{"compound": "CoNi3Al4", "space_group": "P4/mmm", "method": "DFT-r2SCAN", "remark": "metallic, and in good metals electrons carry most of the heat", "bulk modulus divided by modulus of rigidity": 1.87, "longitudinal wave speed cL [km s⁻¹]": 7.05, "transverse sound velocity [km s⁻¹]": 3.94, "average speed of sound [km s⁻¹]": 4.38, "Debye temperature TD [K]": 576, "minimal lattice thermal conductivity (k_min) [W/m-K]": 1.6}
{"compound": "NbP4S10Cl5", "space_group": "P-1", "method": "r²SCAN+rVV10", "ΔE(VB1–VB2) [eV]": 0.00}
{"compound": "CsCrH2F6", "space_group": "C2/c", "method": "r²SCAN+U+rVV10 shifted to the HSE06 gap", "n (E ∥ a, λ = 589 nm)": 1.45, "refractive index at 589 nm normal to the ab plane": 1.49, "refractive index along the b axis at 589 nm": 1.50}
{"compound": "C10H15N3O2", "space_group": "P2/c", "method": "r²SCAN+rVV10", "bulk modulus divided by modulus of rigidity": 3.46, "longitudinal wave speed cL [km s⁻¹]": 3.60, "transverse sound velocity [km s⁻¹]": 1.64, "average speed of sound [km s⁻¹]": 1.85, "Debye temperature TD [K]": 273, "minimal lattice thermal conductivity (k_min) [W/m-K]": 0.94}
{"compound": "TaO(AsO4)", "space_group": "Pnma", "method": "DFT-r2SCAN", "r2SCAN Eg w/o SOC [eV]": 3.69}
{"compound": "Ni2RhSb6", "space_group": "P-31m", "method": "DFT-r2SCAN", "Bader partial charge averaged over Ni sites [e]": -0.37, "Bader partial charge averaged over Rh sites [e]": -0.57, "Bader partial charge averaged over Sb sites [e]": 0.22}
{"compound": "K3Mn2I2Cl5", "space_group": "I4/mmm", "method": "r²SCAN+U+rVV10", "effective mass of electrons in the (001) plane [mₑ]": 1.3}
{"compound": "SnP4O12", "space_group": "Pbcn", "method": "r²SCAN + SOC", "r2SCAN gap with SOC [eV]": 4.54}